Computed values

When the (11-20) surface of NiCo2Ge2 in P-6m2, #187 (slab thickness = 3.9 Å) is calculated with r²SCAN+rVV10 (remark: not the ground state), the electronic density of states near the Fermi level (within about 0.2 eV) is 0.486 states/eV per atom and the largest on-site spin moment is 1.679 μ_B.
When the (110) surface of MgTi2Nb in P4/mmm, #123 (slab thickness = 11.7 Å) is calculated with GGA-PBEsol, the electronic density of states near the Fermi level (within about 0.2 eV) is 1.330 states/eV per atom.
We ran r²SCAN on the (100) surface of U2SbN2 in I4/mmm, #139 (slab thickness = 5.7 Å) and found that its electronic density of states near the Fermi level (within about 0.2 eV) is 0.533 states/eV per atom, its near-E_F spin polarization is 86.66 % and its largest on-site spin moment is 1.995 μ_B.
We ran vdW-DF3-opt2 on the (11-20) surface of SrMgGa4 in P-6m2, #187 (slab thickness = 6.6 Å) and found that its electronic density of states near the Fermi level (within about 0.2 eV) is 0.496 states/eV per atom.
We ran N12 on a (101)-oriented film of TaAs2 (thickness of about 10 Å, with substitution of the outermost As by Si) and found that its electronic density of states near the Fermi level (within about 0.2 eV) is 0.417 states/eV per atom.
We ran GGA-PBEsol on a (100)-oriented film of CaPd4In2 (thickness ≈ 8 Å, indices referred to the ordered cell, Ga substituted for the outermost In) (remark: doubtful) and found that its electronic density of states near the Fermi level (within about 0.2 eV) is 0.501 states/eV per atom.
We ran HSEsol on the (10-11) surface of Ru2Pt3 in R-3m (4.7 Å film) and found that its electronic density of states near the Fermi level (within about 0.2 eV) is 0.982 states/eV per atom.
When the (010) surface of La2Mn2CGe2 in C2/m, #12 (slab thickness = 10.2 Å) is calculated with SOGGA (remark: doubtful), the electronic density of states near the Fermi level (within about 0.2 eV) is 0.735 states/eV per atom, the near-E_F spin polarization is -3.16 % and the largest on-site spin moment is 2.606 μ_B.
When the (001) surface of Sc2GaSn3 in I41/amd (15.1 Å film) is calculated with HISS, the electronic density of states near the Fermi level (within about 0.2 eV) is 0.397 states/eV per atom.
We ran r²SCAN on the (100) surface of Rh3Cu7 in C2/m, #12 (slab thickness = 12.9 Å) (remark: doubtful) and found that its electronic density of states near the Fermi level (within about 0.2 eV) is 1.005 states/eV per atom.
When Pt2Ni3 in I4/mmm is calculated with r²SCAN, the electronic density of states near the Fermi level (within about 0.2 eV) is 1.141 states/eV per atom, the near-E_F spin polarization is -69.16 % and the largest on-site spin moment is 0.869 μ_B.
We ran DFT-LDA on the (11-20) surface of MoAs in P-6m2 (6.6 Å film) and found that its electronic density of states near the Fermi level (within about 0.2 eV) is 0.924 states/eV per atom.